First-principles data

formula	space group	experiment	functional	result
orthorhombic CaTiO3	Pnma	density 4.03 g/cm³ (orthorhombic perovskite)	r2SCAN+rVV10	density 4.08 g/cm³; energy above competing phases -41 meV/atom; cohesive energy 6.65 eV/atom
LiNbO3-type lead nickelate	-	-	r2SCAN	density 8.92 g/cm³; energy above competing phases 11 meV/atom; cohesive energy 4.28 eV/atom; states at Fermi level 0.08 per eV per atom
triclinic Y4Zr3O12	P-1, triclinic	-	r2SCAN+rVV10	density 5.46 g/cm³; energy above competing phases -11 meV/atom; cohesive energy 7.56 eV/atom
InSnSb	P3m1	-	r2SCAN+rVV10	density 5.63 g/cm³; energy above competing phases 19 meV/atom; cohesive energy 3.06 eV/atom; states at Fermi level 0.00 per eV per atom